Computed values

r²SCAN shifted to the HSE06 gap run on lithium lanthanum cadmium oxide LiLaCd2O4 (Cmcm) finished: long-wavelength refractive index = 2.09, high-frequency relative permittivity = 4.37, refractive index at 589 nm = 2.15, double refraction at long wavelengths = 0.061, birefringence at 589 nm = 0.069, Abbe no. = 23
r²SCAN+U+rVV10 run on Cs2CuCdCl6 (I4/mmm) finished: magnetic moment = 0.00 μ_B/atom